DFT results

At the MS-B86bl level, a (111) thin film of Sr₂Rh (approx. thickness 8 Å, Ca instead of the outermost Sr) shows an electronic density of states near the Fermi level (within about 0.2 eV) of 1.014 states/eV per atom.